r2SCAN on r2SCAN+rVV10 geometries predicts that a surface Cu atom (bonded to H and 9 Cu, and to Si of the adsorbate; 0.1 Å above the adsorbate-free surface's top heavy atom) beside reacted SiH3(OH) (split into H3OSi (on Cu) and H (on Cu)) on uncovered (111) face of copper (at a coverage of 1.14/nm²) (remark: other products may be lower) has a Bader effective charge of copper in the ground state of 0.06 e and a final-state Bader charge of Cu, including the core-hole charge of 0.57 e.